{"compound": "Ru2CuAl6", "space_group": "C2/m", "system": "+4.5% shear strain between [010] and [100]", "method": "r²SCAN", "electronic density of states near the Fermi level (within about 0.2 eV) [states/eV per atom]": 0.186, "strain energy [meV/atom]": 12.10, "stress in shear [GPa]": 6.253}